CdAs2 in P41212, (001) surface, 20.6 Å film
functional: r²SCAN
γ_surf: 0.35 J/m^2